Calculated properties

With BEEF-vdW, we obtain for CuSiO3 [Pmma] (remark: not the ground state) a largest local magnetic moment (spin contribution) of 0.639 μ_B.

With TASK, we obtain for NaLi2CrO4 [I-42m] a largest local magnetic moment (spin contribution) of 1.054 μ_B.

With MGGAC, we obtain for MgMnHfSe4 [Imma] a largest local magnetic moment (spin contribution) of 4.479 μ_B.

With hybrid DFT (HSE06), we obtain for Fe9S8 [Fm-3m] a largest local magnetic moment (spin contribution) of 3.011 μ_B.